First-principles data

At the BLYP level, the (010) facet of Co3Si (cobalt silicide) (Cmcm) (11.0 Å thick layer) shows a work function Φ of 4.2 eV.

According to DFT-HSE06, a (110)-oriented film of intermetallic Ru2AuAl3 (about 11 Å thick, orientation given in the ordered crystal's axes, with magnesium in place of the outermost aluminum) has a work function Φ of 4.2 eV.

According to DFT-r2SCAN, the (100) facet of BaCoAuP (barium cobalt gold phosphide) (P4/nmm) (7.6 Å thick layer) has a work function Φ of 3.2 eV.

At the r²SCAN+D3(BJ)-ATM level, the (001) facet of YWN2 (yttrium tungsten nitride) (Pnma) (10.4 Å thick layer) shows a work function Φ of 4.3 eV.

At the DFT-r2SCAN level, the (001) facet of intermetallic ScNiAl2 (Cmcm) (6.6 Å thick layer) shows a work function Φ of 4.0 eV.

According to DFT-HSE06, a (100)-oriented film of Ta4N5 (tantalum nitride) (thickness ≈ 14 Å, O substituted for the outermost N) has a work function Φ of 3.0 eV.

According to DFT-PBEsol, the (010) facet of intermetallic TiCoAl (Cmcm) (10.4 Å thick layer) has a work function Φ of 4.3 eV.

According to DFT-PBEsol, a (110) film of BeSnSb2 (about 11 Å thick (on the ordered crystal's own axes)) has a work function Φ of 4.6 eV.

According to WC, the (001) facet of intermetallic RhPt8Al2 (C2/m) (11.8 Å thick layer) has a work function Φ of 4.8 eV.

At the MS-B86bl level, the (001) facet of LaPd4Ge2 (lanthanum palladium germanide) (P42/mnm) (9.8 Å thick layer) shows a work function Φ of 3.7 eV.

At the DFT-PBEsol level, the (110) facet of intermetallic Hf2ZrNi (P4/mmm) (11.2 Å thick layer) shows a work function Φ of 3.9 eV.

According to DFT-PBEsol, a (110)-oriented film of intermetallic CaLa4Au5 (t_film ≈ 10 Å, surface ∥ parent {110}_cubic, outermost Ca → Sr) has a work function Φ of 2.8 eV.

According to r²SCAN+SOC, the (311) facet of A15 tungsten (5.1 Å thick layer) has a work function Φ of 4.3 eV. Experimentally, W (Im-3m) has a work function of 4.55 eV ((311) face, 300 K, thermionic electron beam method).

At the DFT-HSE06 level, the (001) facet of In3Te (indium telluride) (Pnma) (12.9 Å thick layer) shows a work function Φ of 3.9 eV.

At the WC level, the (100) surface of MgZr2Sn (I4/mmm) (6.5 Å film) shows a work function Φ of 3.3 eV.

At the r²SCAN+D3(BJ)-ATM+SOC level, the (010) facet of intermetallic Ti6WIr5 (Cmmm) (6.4 Å thick layer) shows a work function Φ of 4.5 eV.

At the vdW-DF-cx level, the (101) surface of Ti5AlSb2 (I4/mcm) (4.6 Å film) shows a work function Φ of 3.7 eV.

According to rMS-RPBEl, the (110) facet of VW2GeSi5 (I4mm) (4.5 Å thick layer) has a work function Φ of 4.4 eV.

According to DFT-PBEsol, the (110) facet of intermetallic Ti3Cu2Ga (P4/mmm) (7.9 Å thick layer) has a work function Φ of 4.0 eV.

At the DFT-r2SCAN level, the (110) facet of intermetallic MgFe4Rh5 (P4/mmm) (8.4 Å thick layer) shows a work function Φ of 4.7 eV.

At the DFT-PBEsol level, the (010) facet of intermetallic TiTaAl4 (Cmcm) (18.2 Å thick layer) shows a work function Φ of 4.2 eV.

At the DFT-HSE06 level, the (001) facet of intermetallic AuAgSn2 (P21/m) (21.1 Å thick layer) shows a work function Φ of 4.2 eV.

According to HISS, the (101) surface of PdNi2Al3 (P4/mmm) (5.5 Å film) has a work function Φ of 4.5 eV.

According to mBEEF, the (110) facet of intermetallic Nb4Mo (I4/m) (15.4 Å thick layer) has a work function Φ of 3.6 eV.